hexagonal TaTe2 (P-6m2, hexagonal), two-dimensional crystal, 2 layers by OFR2 → density of states within about 0.2 eV of the Fermi level 0.899 states/eV per atom
cubic KCuF3, neutral F-site vacancy, 40-atom cell by r2SCAN meta-GGA → density of states within about 0.4 eV of the Fermi level 0.330 states/eV per atom
Ta6CrRu (I4/mmm), Fe substituting for Ru, 1 in 4 by HSE06 hybrid DFT → density of states within about 0.4 eV of the Fermi level 0.545 states/eV per atom
tetragonal LaRuNAs (P4/nmm, tetragonal) by PET-OMat-S (machine-learned potential) → volume 18 Å³/atom